Calculated properties

crystal	symmetry	functional	result
AlInO3	Cm, no. 8	PBEsol	average distance between In and its 4 nearest neighbours 2.114 Å
ordered Al0.625In0.375P0.5As0.25Sb0.25	Cm, no. 8	PBEsol	average distance between In and its 4 nearest neighbours 2.610 Å; average distance between Al and its 4 nearest neighbours 2.487 Å
ordered Al0.2In0.6Ga0.2P	Pm, no. 6	PBE	average distance between In and its 4 nearest neighbours 2.554 Å; average distance between Al and its 4 nearest neighbours 2.410 Å
AlGaInN3	P21, no. 4	PBEsol	average distance between In and its 4 nearest neighbours 2.161 Å
ordered InP0.5As0.5	Cm, no. 8	r2SCAN	average distance between In and its 4 nearest neighbours 2.601 Å
Ga3InAl2As6	Cm, no. 8	PBEsol	average distance between In and its 4 nearest neighbours 2.603 Å; average distance between Al and its 4 nearest neighbours 2.449 Å
Al4GaInAs6	C222, no. 21	PBEsol	average distance between In and its 4 nearest neighbours 2.605 Å
ordered Al0.6In0.4As0.6Sb0.4	Cm, no. 8	PBEsol	average distance between In and its 4 nearest neighbours 2.659 Å; average distance between Al and its 4 nearest neighbours 2.578 Å